{"formula": "InGaZnO4 in the amorphous state", "case": "24 Ga atoms, defect-free quenched configuration #6", "xc": "LAK on r2SCAN geometries", "remark": "such values missed their lab check; a learned potential made the glass", "avg. ⁷¹Ga QCC magnitude (C_Q, all sites) [MHz]": 15.0, "mean gallium-71 quadrupolar coupling magnitude C_Q for the 10 atoms with 4 oxygen nearest neighbours [MHz]": 14.0, "mean gallium-71 quadrupolar coupling magnitude C_Q for the 12 atoms with 5 oxygen nearest neighbours [MHz]": 16.4}